Simulation summary

Calculations on H in an interstitial position next to F in an interstitial position in wurtzite GaN in No. 186 (charge +1, spin 1/2, about C1 symmetry, nucleus: Ga with 4 N at 1.89 to 1.94 Å, 1.89 Å from the atom with the most spin) with DFT-HSE06 (remark: a lower, rearranged state exists) yield a ⁶⁹Ga quadrupole coupling constant of 28.7 MHz, a quadrupolar asymmetry parameter ηQ of 0.52, a Voronoi spin population of the atom of -0.007 electrons, a site-projected net spin of s character (PAW sphere) of -0.005 electrons, a PAW-sphere p spin population of the atom of -0.013 electrons and a d-orbital spin population in the atom's PAW sphere of 0.007 electrons.